With harmonic transition-state theory on r²SCAN+rVV10//rev-vdW-DF2, we obtain for the reaction Ru(C2H5)Cp(CO)2* → Ru(C2H5)Cp(CO)* + CO* on Ru(10-15) precovered with 4.1 C2H5 per nm² (slab cell with a surface area of 1.69 nm²) (remark: the same calculation in rev-vdW-DF2 missed its lab check on clean surfaces' barriers; any barrier to entering the layer is left out; may be too fast, as any rise to the separated fragments isn't counted) a log10(reaction probability per collision from the gas) at 300 °C, site blocking by the layer ignored of 0.0.